DFT results

According to r²SCAN+rVV10, wurtzite-type ZnO containing Zr at 2.08% of cation sites and charge-balancing cation vacancies at 2.08% of cation sites (zero pressure, one Zn46ZrO48 SQS) has a density of 5.713 g/cm³, an effective polar phonon frequency (perpendicular to c) of 399 cm-1 and an effective polar phonon frequency (along c) of 339 cm-1.